optB86b-vdW predicts that intermetallic Pt₂Rh₃Al₅ [P4/mmm] (remark: doubtful: it includes the strain energy of another functional's geometry) has a ΔEf of -1.0 eV atom⁻¹.
LDA gives B₆In₂N₅P₃ [P3m1] (remark: doubtful: it includes the strain energy of another functional's geometry) a ΔEf of -0.2 eV atom⁻¹.
LAK gives tungsten titanium molybdenum telluride (WTiMo₂Te₈) [Pmm2] (remark: doubtful: it includes the strain energy of another functional's geometry) a ΔEf of -0.2 eV atom⁻¹.
PET-OMAD-S (machine-learned potential) gives lithium calcium lead bromide (Li₂CaPbBr₆) [R3] a ΔEf of -1.6 eV atom⁻¹.
r2SCAN predicts that zinc blende boron phosphide [F4̄3m] has a ΔEf of -0.5 eV atom⁻¹. When BP (F-43m) is measured, the formation enthalpy is -27.6 kcal/mol (cubic, 298 K).
rMS-RPBEl predicts that intermetallic Mg₂Pt₅Cu [I4/mmm] (remark: doubtful: it includes the strain energy of another functional's geometry) has a ΔEf of -0.6 eV atom⁻¹.
rVV10 predicts that Hf₂S₂SeTe₃Zr [Cm] has a ΔEf of -1.2 eV atom⁻¹.
AM05 predicts that CaCuGe₂Si [I4mm] has a ΔEf of -0.3 eV atom⁻¹.
AM05 gives intermetallic La₂Ag₃Ga [Cm] (remark: doubtful: it includes the strain energy of another functional's geometry) a ΔEf of -0.4 eV atom⁻¹.
PBEsol predicts that Cl₅Na₂OW [I4mm] has a ΔEf of -1.4 eV atom⁻¹.
vdW-DF-cx gives BrCl₃Li₂Zn [Cm] a ΔEf of -1.6 eV atom⁻¹.
PET-OMat-S (machine-learned potential) predicts that Ge₅PbSi₂ [P3m1] has a ΔEf of 0.1 eV atom⁻¹.
LDA gives yttrium platinum germanide (YPtGe₃) [I4mm] a ΔEf of -0.6 eV atom⁻¹.
HSE06 predicts that AgCu3Al4 [Cmmm] has a ΔEf of -0.1 eV atom⁻¹.
LAK gives Rh2Sb [Fm-3m] a ΔEf of -0.4 eV atom⁻¹.
r2SCAN predicts that MgPdO3 [P6322] has a ΔEf of -1.3 eV atom⁻¹.